Calculated properties

Crystal & System & Method & Remark & net spin moment at charge +4 [Bohr magnetons] & net spin moment at charge +3 [Bohr magnetons] & net spin moment at charge +2 [Bohr magnetons] & net spin moment at charge 0 [Bohr magnetons] & net spin moment at charge -4 [Bohr magnetons] \\
\hline
baddeleyite-type HfO₂ & interstitial N next to a Nb-for-Hf substitution & HSE06 & Nb_Hf–N_i can rearrange into a lower defect & 0 & 1 & 0 & 0 & 2 \\